Simulation summary

PBEsol on r2SCAN+rVV10 geometries gives a free-standing (001) film of 12 cation layers cut from polar orthorhombic (Pca21) ZrO2 (polar axis c, 1×2 cell, with 1 × (O²⁻ added on the positive face and O²⁻ taken off on the negative face) per 53 Å² cell) (remark: not checked against measurements) a vacuum level offset ΔE_vac (positive polar face minus negative polar face) of -0.20 eV.
PBEsol on r2SCAN+rVV10 geometries predicts that a freestanding (101)-oriented Hf0.5Zr0.5O2 thin film 12 cation layers thick, cut from the ferroelectric orthorhombic Pca2_1 phase (c-axis polarization, plane-by-plane Hf/Zr alternation, 1×2 surface supercell, 1 extra O²⁻ on the positive surface and as many missing from the negative surface per 74 Å²) (remark: not checked against measurements) has a vacuum level offset ΔE_vac (positive polar face minus negative polar face) of 0.58 eV.
r2SCAN on r2SCAN+rVV10 geometries gives a free-standing wurtzite (P6_3mc) GaN(0001) slab with 6 cation layers (2×2 cell, adsorbates: OH⁻ (positive face) and H⁺ (negative face), coverage 4 per 35 Å² on each face) (remark: not checked against measurements; the relaxation didn't fully converge; unsure, as the film's gap is nearly or fully closed in r2SCAN+rVV10; sensitive to the arrangement of H) a vacuum level offset ΔE_vac (positive polar face minus negative polar face) of 2.51 eV.